DFT results

monoclinic Hf<sub>5</sub>TiN<sub>5</sub> (No. 12) by r2SCAN meta-GGA -> B<sub>0</sub> 247 GPa
Mg3SnP2Se2 (P-4m2) by r2SCAN+rVV10 -> density 3.37 g/cc, decomposition energy (negative if stable) 23 meV atom⁻¹, atomization energy per atom 3.59 eV/atom
tetragonal FeNb<sub>6</sub>O<sub>4</sub> (No. 123), double counting: following, bands: r2scan, kelvin: 600 by r2SCAN+DMFT at 600 K, paramagnetic -> PM-state E<sub>gap</sub> (DMFT) 0.0 eV, largest persistent on-site moment along one axis in the paramagnetic DMFT solution 1.93 Bohr magnetons, maximum DMFT instantaneous local moment √⟨m_z²⟩ 2.48 Bohr magnetons
trigonal PbRuTeO<sub>6</sub> (No. 163) by r2SCAN+rVV10 -> modulus of rigidity 46 GPa, tensile modulus 121 GPa
(110)-oriented cubic TiCo<sub>7</sub> surface (No. 225) by r2SCAN meta-GGA -> surface formation energy 2.66 J/m2
orthorhombic silver iodate (No. 61) by HSE06 hybrid DFT -> calculated E<sub>g</sub> (direct) 3.89 eV, calculated SOC-corrected band gap 3.78 eV [observed: AgIO3 (Pca21): band gap 3.4 eV (approximate value)]
Mn3MoO6 (R-3) by r2SCAN+U -> maximum atomic magnetic moment μ<sub>max</sub> 4.10 Bohr magnetons, μ_0M_s 0.50 T, E(lowest non-FM order) − E(FM) -7 meV per magnetic atom
CaAlC2 (R-3m) by r2SCAN meta-GGA -> magnetic moment per atom 0.00 μB per atom
Ti5Ni8Al3 (Pm-3m), (110) surface, no spin by r2SCAN meta-GGA -> surface formation energy 1.85 J/m2
orthorhombic MoGaSi (No. 43) by r2SCAN meta-GGA -> formation enthalpy -0.26 eV/atom
monoclinic arsenic triselenide by r2SCAN+D4 -> B<sub>0</sub> 19 GPa [observed: As2Se3 (amorphous): bulk modulus 14.038 GPa (298 K, isothermal, ultrasonic interferometry)]
tetragonal Ti<sub>4</sub>CoIr (No. 125) by r2SCAN meta-GGA -> density 7.74 g/cc, decomposition energy (negative if stable) 117 meV atom⁻¹, atomization energy per atom 5.53 eV/atom, DOS at the Fermi level 0.94 per eV per atom
pyrochlore Y<sub>2</sub>V<sub>2</sub>O<sub>7</sub> by the RPA on the spins' coupling (on r2SCAN+U's orbitals) (remark: too small to rank the orders) -> RPA ferromagnetic stabilization energy 3 meV per magnetic atom
TiMn3RuP4 (Cmcm) by r2SCAN+rVV10 -> formation enthalpy -0.65 eV/atom
(310)-oriented cubic Sc<sub>2</sub>FeRh surface (No. 225) by r2SCAN meta-GGA -> surface formation energy 1.70 J/m2
monoclinic Mn<sub>2</sub>TiO<sub>6</sub> (No. 4) by r2SCAN+U -> V/N 9.8 Å³ per atom
tetragonal LaThCo<sub>4</sub>B<sub>4</sub> (No. 123) by r2SCAN meta-GGA -> density 8.38 g/cc, decomposition energy (negative if stable) -4 meV atom⁻¹, atomization energy per atom 5.82 eV/atom, DOS at the Fermi level 0.27 per eV per atom
trigonal InW<sub>3</sub>O<sub>9</sub> (No. 164) by r2SCAN meta-GGA -> density 7.84 g/cc, atomization energy per atom 6.07 eV/atom, DOS at the Fermi level 0.328 per eV per atom
monoclinic Cs<sub>4</sub>ON<sub>10</sub> (No. 5) by r2SCAN+rVV10 -> magnetic moment per atom 0.00 μB per atom
orthorhombic ordered Sc<sub>0.25</sub>Ga<sub>0.75</sub>N (No. 36) by r2SCAN meta-GGA -> V/N 11.6 Å³ per atom
tetragonal LaMg<sub>3</sub>AlN<sub>4</sub> (No. 88), nonmagnetic calculation by r2SCAN meta-GGA -> V/N 12.9 Å³ per atom
SrSnO (P21/m) by r2SCAN meta-GGA -> density 5.21 g/cc, decomposition energy (negative if stable) 110 meV atom⁻¹, atomization energy per atom 4.51 eV/atom, DOS at the Fermi level 0.02 per eV per atom
ScNb2O6 (P21/c) by r2SCAN meta-GGA (remark: the magnetic order is undecided) -> maximum atomic magnetic moment μ<sub>max</sub> 0.22 Bohr magnetons, μ_0M_s 0.10 T, unsigned degree of spin polarisation at E<sub>F</sub> 70 %, E(lowest non-FM order) − E(FM) 2 meV per magnetic atom
YMn2Cm2O4NCl2 (P-4m2) by r2SCAN meta-GGA -> B<sub>0</sub> 65 GPa
orthorhombic Ba<sub>2</sub>PF (No. 63) by r2SCAN meta-GGA -> V/N 30.1 Å³ per atom
rhombohedral SbAsTe<sub>2</sub>Se (No. 160) by r2SCAN+rVV10 -> B<sub>0</sub> 33 GPa
Pt2GaSe5F (Pnma) by r2SCAN+rVV10 -> formation enthalpy -0.81 eV/atom
tetragonal Pd<sub>3</sub>Si (No. 86) by r2SCAN meta-GGA -> formation enthalpy -0.57 eV/atom [observed: Pd3Si (Pnma): formation enthalpy -253 kJ/mol (298 K)]
trigonal Au<sub>4</sub>PCl (No. 147) by r2SCAN+rVV10 -> V/N 20.1 Å³ per atom
tetragonal Li<sub>2</sub>Fe<sub>3</sub>Si<sub>3</sub> (No. 129) by r2SCAN meta-GGA -> V/N 13.8 Å³ per atom
tetragonal Mn<sub>5</sub>AgGe<sub>4</sub> (No. 129) by r2SCAN meta-GGA -> density 6.86 g/cc, decomposition energy (negative if stable) 135 meV atom⁻¹, atomization energy per atom 3.47 eV/atom, DOS at the Fermi level 0.39 per eV per atom
tetragonal Li<sub>2</sub>Mn<sub>2</sub>CoRhSb<sub>2</sub> (No. 115) by r2SCAN meta-GGA -> calculated electronic band gap 0.00 eV